{"compound": "[1-10]-axis Σ11 (113) symmetric tilt CSL boundary with manganese solute atoms in body-centred cubic molybdenum", "system": "solute in place of Mo, solute density per area 3.04 nm⁻²", "method": "r2SCAN", "min. Mn-Mo interatomic distance, d_min [Å]": 2.39, "Bader charge on the manganese solute [e]": -0.16, "GB expansion along the plane normal, referenced to the clean GB [Å]": -0.14}